{"compound": "oxygen vacancy in amorphous In–Ga–Zn–O (In:Ga:Zn = 4:2:3)", "system": "168-atom sample no. 6", "method": "DD-PBE0 + transition-state theory with r2SCAN prefactors", "remark": "a learned potential made the glass; not checked against measurements; corrected for the glass's own relaxation", "log10 diffusion coefficient (cm²/s) of the defect with charge +2 at T = 100 °C": -17.6, "log10 diffusion coefficient (cm²/s) of the defect with charge +2 at T = 200 °C": -13.9, "log10 diffusion coefficient (cm²/s) of the defect with charge +2 at T = 300 °C": -11.6, "log10 diffusion coefficient (cm²/s) of the defect with charge +2 at T = 400 °C": -10.1}